Calculated properties

We ran r2SCAN+rVV10 on monoclinic Ge2SO3 [Cm] and found that its mass per unit volume is 4.615 g cm⁻³, its mean nearest-neighbour distance is 1.974 Å, its a-axis lattice constant is 21.54 Å, its lattice constant b is 3.030 Å, its unit-cell parameter c is 5.109 Å and its β angle of the conventional unit cell is 103.4 °. When tetragonal NaLiAg2HfS4 [P-42m] is calculated with r²SCAN, the mass per unit volume is 4.107 g cm⁻³, the mean nearest-neighbour distance is 2.502 Å, the a-axis lattice constant is 6.047 Å, the unit-cell parameter c is 6.109 Å, the mean interatomic distance between silver and its 4 nearest neighbouring atoms is 2.596 Å and the mean interatomic distance between lithium and its 4 nearest neighbouring atoms is 2.486 Å. We ran r²SCAN on tetragonal In2AgZn [P4mm] and found that its mass per unit volume is 8.089 g cm⁻³, its mean nearest-neighbour distance is 2.897 Å, its a-axis lattice constant is 3.097 Å, its unit-cell parameter c is 8.625 Å and its mean distance between the In site and its first-shell neighbors is 3.236 Å. We ran GGA-PBEsol on LaCuPb [P63mc] and found that its mass per unit volume is 9.288 g cm⁻³, its mean nearest-neighbour distance is 2.872 Å, its a-axis lattice constant is 4.678 Å, its unit-cell parameter c is 7.729 Å and its mean bond length between the Cu site and its 7 nearest neighbours is 2.967 Å. When Ni2SnPbO6 [R3] is calculated with r²SCAN, the mass per unit volume is 7.803 g cm⁻³, the mean nearest-neighbour distance is 2.052 Å, the a-axis lattice constant is 5.328 Å, the unit-cell parameter c is 14.00 Å, the mean interatomic distance between tin and its 6 nearest neighbouring atoms is 2.091 Å and the mean interatomic distance between lead and its 6 nearest neighbouring atoms is 2.213 Å. When triclinic Mg4Hg2TeS5 [P1] is calculated with HSE, the mass per unit volume is 4.312 g cm⁻³, the mean nearest-neighbour distance is 2.492 Å, the a-axis lattice constant is 7.169 Å, the lattice constant b is 7.176 Å, the unit-cell parameter c is 7.195 Å and the mean interatomic distance between tellurium and its 4 nearest neighbouring atoms is 2.744 Å. When tetragonal Ti2HfBi [P4/mmm] is calculated with r²SCAN, the mass per unit volume is 10.03 g cm⁻³, the mean nearest-neighbour distance is 2.965 Å, the a-axis lattice constant is 3.566 Å, the unit-cell parameter c is 6.289 Å and the mean bond length between the Hf site and its 10 nearest neighbours is 3.017 Å. We ran r²SCAN on InAl2Bi3 [Imm2] and found that its mass per unit volume is 6.436 g cm⁻³, its mean nearest-neighbour distance is 2.780 Å, its a-axis lattice constant is 4.594 Å, its lattice constant b is 13.77 Å, its unit-cell parameter c is 6.491 Å and its mean bond length between the Bi site and its 4 nearest neighbours is 2.813 Å. We ran HSE06+D3 on orthorhombic BaO4Br2 [Ccce] and found that its mass per unit volume is 4.336 g cm⁻³, its mean nearest-neighbour distance is 1.866 Å, its a-axis lattice constant is 6.375 Å, its lattice constant b is 13.84 Å, its unit-cell parameter c is 6.273 Å and its mean bond length between the Ba site and its 8 nearest neighbours is 2.778 Å. We ran r²SCAN on Ca2GeAl [Cmcm] and found that its mass per unit volume is 3.148 g cm⁻³, its mean nearest-neighbour distance is 2.914 Å, its a-axis lattice constant is 9.029 Å, its lattice constant b is 7.725 Å, its unit-cell parameter c is 5.439 Å and its mean bond length between the Ge site and its 2 nearest neighbours is 2.763 Å. We ran GGA-PBEsol on monoclinic Ge5Sn [P2_1] and found that its mass per unit volume is 6.112 g cm⁻³, its mean nearest-neighbour distance is 2.520 Å, its a-axis lattice constant is 6.037 Å, its lattice constant b is 7.104 Å, its unit-cell parameter c is 6.105 Å and its β angle of the conventional unit cell is 90.43 °. We ran r²SCAN on tetragonal Pd5PtSn2 [I4/mmm] and found that its mass per unit volume is 12.47 g cm⁻³, its mean nearest-neighbour distance is 2.825 Å, its a-axis lattice constant is 5.651 Å, its unit-cell parameter c is 8.047 Å, its mean interatomic distance between platinum and its 12 nearest neighbouring atoms is 2.832 Å and its mean interatomic distance between palladium and its 12 nearest neighbouring atoms is 2.832 Å. When monoclinic Sr2ZnSi3 [Cm] is calculated with GGA-PBEsol, the mass per unit volume is 4.150 g cm⁻³, the mean nearest-neighbour distance is 2.660 Å, the a-axis lattice constant is 10.58 Å, the lattice constant b is 4.285 Å, the unit-cell parameter c is 7.162 Å and the β angle of the conventional unit cell is 126.8 °. When triclinic NaTe [P-1] is calculated with HSE, the mass per unit volume is 3.517 g cm⁻³, the mean nearest-neighbour distance is 2.981 Å, the a-axis lattice constant is 5.275 Å, the lattice constant b is 5.468 Å, the unit-cell parameter c is 6.124 Å and the mean distance between the Te site and its first-shell neighbors is 2.832 Å. When trigonal HgBiSb [P3m1] is calculated with r²SCAN, the mass per unit volume is 9.242 g cm⁻³, the mean nearest-neighbour distance is 3.083 Å, the mean interatomic distance between antimony and its 6 nearest neighbouring atoms is 3.111 Å and the mean interatomic distance between bismuth and its 6 nearest neighbouring atoms is 3.163 Å. We ran r²SCAN on tetragonal RuRh2Pd [P4/mmm] and found that its mass per unit volume is 12.29 g cm⁻³, its mean nearest-neighbour distance is 2.654 Å, its a-axis lattice constant is 2.692 Å, its unit-cell parameter c is 7.702 Å and its mean bond length between the Pd site and its 12 nearest neighbours is 2.748 Å.